Calculated properties

Q: What does r2SCAN+rVV10//rev-vdW-DF2 give for the dissociation of adsorbed SiBr2Cl into adsorbed SiBr2 and adsorbed Cl on the Si-terminated (021) surface of C49-TiSi2 (indexed with a < c < b) (remark: the same calculation in rev-vdW-DF2 missed its lab check; the saddle has no imaginary mode on a rigid slab; the barrier may be too low, as DFT didn't follow the whole path)?
A: The activation barrier relative to the adsorbed reactant is 0.54 eV.